DFT results

| Crystal | Space group | System | Theory | out-of-plane strain ε_⊥ for the (11-20) orientation [%] |
|---|---|---|---|---|
| MoNb3Ta2C6 | P3m1 | -1% isotropic strain within the (11-20) plane | DFT-PBEsol | 0.605 |
| Ge6Si5C | P3m1 | -0.8% isotropic strain within the (11-20) plane | DFT-PBEsol | 0.480 |
| Al3PAs2 | P3m1 | +1.5% biaxial strain in the (11-20) plane | DFT-PBE | -0.822 |
| hexagonal NiMg2 | P6_222 | -1.2% isotropic strain within the (11-20) plane | DFT-PBE | 0.872 |
| SnSi6C7 | R3m | -1% isotropic strain within the (11-20) plane | DFT-PBE | 0.382 |
| Sn2InAg9 | P-6m2 | -1.2% isotropic strain within the (11-20) plane | DFT-PBE | 2.159 |
| tantalum nitride | P6_3/mmc | -1.5% isotropic strain within the (11-20) plane | DFT-r2SCAN | 0.993 |
| ordered Cd0.25Zn0.75S0.5Se0.5 | R3m | +1.2% isotropic strain within the (11-20) plane | DFT-r2SCAN | -0.948 |
| AlScCu2O4 | P-6m2 | -1.5% isotropic strain within the (11-20) plane | DFT-PBEsol | 1.305 |
| Cu9CeMg2 | P6_3/mmc | -2% isotropic strain within the (11-20) plane | DFT (LDA) | 1.896 |
| TlBPAs | R3m | -1% biaxial strain in the (11-20) plane | DFT-PBEsol | 0.997 |
| NbVC | P3m1 | +3% biaxial strain in the (11-20) plane | DFT-PBEsol | -1.672 |
| ordered Sn0.5Ge0.5Se | R-3m | -1.5% isotropic strain within the (11-20) plane | DFT-PBE | 0.967 |
| 2H-gallium phosphide | - | +4.5% isotropic strain within the (11-20) plane | DFT-PBEsol | -1.925 |
| niobium indium carbide MAX phase | - | -0.75% isotropic strain within the (11-20) plane | DFT-r2SCAN | 0.487 |
| ordered Cd0.875Zn0.125S | P3m1 | -0.8% isotropic strain within the (11-20) plane | DFT-PBEsol | 0.928 |
| ZnCdMgO3 | P3m1 | +2% isotropic strain within the (11-20) plane | DFT-PBEsol | -1.651 |
| gray selenium (Se) | - | +2.4% isotropic strain within the (11-20) plane | PBE+D3(BJ) | -2.212 |
| Zn3CdMg2O6 | P3m1 | -1% isotropic strain within the (11-20) plane | DFT-PBE | 0.844 |
| CdS | P63/mmc | +1% biaxial strain in the (11-20) plane | DFT-PBE | -1.083 |
| ordered Hg0.5Zn0.5Te | R3m | +1.2% isotropic strain within the (11-20) plane | DFT-PBE | -0.931 |
| w-boron nitride | - | -0.8% isotropic strain within the (11-20) plane | DFT-PBEsol | 0.176 |
| MoTiHfN3 | P3m1 | -4.5% isotropic strain within the (11-20) plane | DFT-PBEsol | 7.081 |
| SrKCO3F | P-6m2 | +3% isotropic strain within the (11-20) plane | DFT-PBE | -1.814 |